Calculated properties

Fe6GaTl [P4/mmm] / PBEsol+DMFT / largest long-lived d-shell local moment in the paramagnetic state: 2.194 μ_B / largest instantaneous d-shell magnetic moment: 2.534 μ_B
In2F3 [C2/m] / DFT (r2SCAN) / formation energy per atom: -2.26 eV per atom
Cd4MnS4Se [I-4], spin-polarized, FM / rVV10+U / largest atomic spin magnetic moment: 4.504 μ_B
SrHfS3 [I4/mcm] / hybrid DFT (HSE06) / calculated lowest direct bandgap: 2.168 eV
Cr2Ru3Sn [P4/mmm], using the Cr2Ru3Al cell parameters / optB88-vdW+SOC / net spin moment: 0.44 Bohr magnetons per atom
GeSe [Pm-3m] / DFT (PBEsol) / density of states N(E) averaged over approximately EF ± 0.2 eV: 0.578 states/eV per atom / average vF: 8.172 10⁵ m/s
Mg5PbSSe5 [R3] / PET-OMAD-S (machine-learned potential) / arithmetic mean of the Voigt and Reuss shear moduli: 10.37 GPa / modulus of elasticity (Hill average): 28.65 GPa / C11: 57.98 GPa / C12: 41.65 GPa / C13: 31.24 GPa / C33: 45.41 GPa
ZrNb2WC4 [R3m] / PET-OMAD-S (machine-learned potential) / formation energy per atom: -0.55 eV per atom
CuZn2P2O8 [P-1], -1.2% equibiaxial strain in (100) / DFT (r2SCAN) / mean atomic volume: 10.9 Å3/atom
Nb2GeO6 [C2/c] / evGW0@r2SCAN / calculated lowest direct bandgap: 3.468 eV
Re2S2SeTe, sheet / DFT (r2SCAN) / mean nearest-neighbor separation: 2.455 Å / distance between the outermost atomic planes: 3.330 Å / length of lattice vector a: 3.172 Å / b lattice parameter: 5.990 Å / mean distance d_avg of the 6 nearest atoms from the Re site: 2.519 Å
LaGdNi4Ga2 [P-6m2], P = 12 GPa / DFT (PBEsol) / ΔV/V: -10.22 %
TiO2 [P63/mmc] / DFT (PBEsol) (remark: doubtful) / harmonic mean of the directional hole effective masses: 1.421 m0 [expt.: TiO2 (anatase, I41/amd): hole mass = 0.8 m_e (298 K)]
ZrCrSi4C6 [Pmm2] / DFT (r2SCAN) / density of states N(E) averaged over approximately EF ± 0.4 eV: 0.148 states/eV per atom / spin polarization near EF: 41.84 % / largest atomic spin magnetic moment: 1.608 μ_B
YAgCuZn [F-43m] / hybrid DFT (HSE06) / calculated band gap: 0.00 eV
Co2Al3 [I4/mmm], P = 1.5 GPa / DFT-LDA / density of states N(E) averaged over approximately EF ± 0.2 eV: 0.644 states/eV per atom / spin polarization near EF: -12.49 % / largest atomic spin magnetic moment: 0.266 μ_B